DFT results

[DFT-r2SCAN] ordered In0.5Al0.5P [No. 115], K atom occupying an In lattice site (remark: this charge state isn't settled): Bader charge of the K atom in charge state +2 = 0.78 e, Bader charge of the K atom in charge state 0 = 0.74 e